PBEsol gives Co4FeZn (space group C2/m) a net magnetization of 1.38 μ_B/atom.
LDA gives Pd2NiIn (space group P4/mmm) a ΔH_f of -0.31 eV atom⁻¹.